Task: estimate the HISS result for TiTaMo2 (P4mm).
Answer: theoretical bandgap 0.0 eV